DFT results

| compound | system | functional | remark | quadrupole coupling C_Q of ⁶⁷Zn [MHz] |
|---|---|---|---|---|
| amorphous indium-zinc oxide (1:3 In:Zn) | Zn atom (bonded to 4 O; to 5 O without the defect; 2.75 Å from the defect) at an O vacancy holding one H (charge -1; as H on metal; the missing O was bonded to 1 In and 3 Zn; nearest metals In at 1.4 Å, Zn at 1.8 Å, Zn at 2.1 Å, Zn at 2.7 Å and Zn at 3.3 Å) | HSE06 on r²SCAN geometries | such values missed their lab check; a learned potential made the glass; it may ionize in a larger cell; metals trap two of the electrons, and in HSE06 such forms are almost never as stable as charge +1; the sign means little, as η is near 1 | -21.6 |